surface-hydroxylated m-HfO2(001) (7.6 OH_br/nm²), surface Hf atom (bonded to 6 O, and to N of the adsorbate; 0.9 Å below the adsorbate-free surface's top heavy atom) beside the adsorbed product of the step O-H* + O-Hf(NEtMe)3* → (O)2Hf(NEtMe)2* + HNEtMe (earlier: Hf(NEtMe)4 binds at O-H and loses NEtMe as HNEtMe), θ = 0.95 nm⁻² by r2SCAN on r2SCAN+rVV10 geometries (remark: the product may have lower forms) -> net Bader charge of the hafnium atom in the ground state 2.63 e, Q_Bader of Hf (final state, incl. core-hole charge) 2.76 e